1. As<sub>3</sub>BGa<sub>3</sub>N (P1): r²SCAN+rVV10 N(E) within ~0.4 eV of E<sub>F</sub> 0.072 states/eV per atom
2. Hf2InC MAX phase (P63/mmc), Ta substituting for Hf, 25% Ta: LDA N(E) within ~0.4 eV of E<sub>F</sub> 0.313 states/eV per atom
3. B<sub>2</sub>MoNi (Pnma), (001) facet, 8.9 Å slab: HSE06 N(E) within ~0.2 eV of E<sub>F</sub> 0.207 states/eV per atom
4. Ca<sub>3</sub>La<sub>5</sub>Se<sub>8</sub> (R-3m), neutral La vacancy (site 3 of 3), supercell size: 32 atoms: LDA N(E) within ~0.4 eV of E<sub>F</sub> 0.442 states/eV per atom